First-principles data

[r²SCAN+rVV10] amorphous SiO2 with 4.1 OH/nm², reaction O-H* + HfCp(NMe2)3 → O-Hf(C5H5)(NMe2)2* + HNMe2 (HfCp(NMe2)3 = (cyclopentadienyl)tris(dimethylamido)hafnium) at a full inhibitor layer of trimethoxy(phenyl)silane (bound by SiPh(OMe)3 + H* → SiC8H11O2* + CH4O; 2.1 per nm²), less one molecule per cell,, 1.45 nm² cell (remark: one patch of a glass that a learned potential made; the reference layer relaxed to a lower form; the slab has a lower form): qB(reacting O, TS) from Bader charge analysis = -1.54 e, qB(reacting H, TS) from Bader charge analysis = 0.60 e, qB(reacting Hf, TS) from Bader charge analysis = 2.36 e, qB(reacting N, TS) from Bader charge analysis = -1.22 e
[r²SCAN+rVV10] amorphous HfO2 with 6.7 OH/nm², reaction O-H* + Hf(NEtMe)4 → O-Hf(NEtMe)3* + HNEtMe (Hf(NEtMe)4 = tetrakis(ethylmethylamido)hafnium) at a full inhibitor layer of butanethiol (bound by BuSH + OH* → C4H9S* + H2O; 3.3 per nm²), less one molecule per cell,, 1.19 nm² cell (remark: one patch of a glass that a learned potential made): qB(reacting O, TS) from Bader charge analysis = -1.33 e, qB(reacting H, TS) from Bader charge analysis = 0.57 e, qB(reacting Hf, TS) from Bader charge analysis = 2.46 e, qB(reacting N, TS) from Bader charge analysis = -1.25 e
[r²SCAN+rVV10] amorphous Al2O3 with 7.2 OH/nm², reaction O-[C4H12NSi]* + MoCl5 → O-MoCl4* + [C4H12NSi]Cl at a full inhibitor layer of bis(dimethylamino)dimethylsilane (bound by SiMe2(NMe2)2 + H* → SiC4H12N* + C2H7N; 1.8 per nm²), 1.11 nm² cell (remark: an unconfirmed saddle; one patch of a glass that a learned potential made; other bonds change too; the slab has a lower form): qB(reacting O, TS) from Bader charge analysis = -1.04 e, qB(reacting Si, TS) from Bader charge analysis = 3.00 e, qB(reacting Mo, TS) from Bader charge analysis = 2.23 e, qB(reacting Cl, TS) from Bader charge analysis = -0.67 e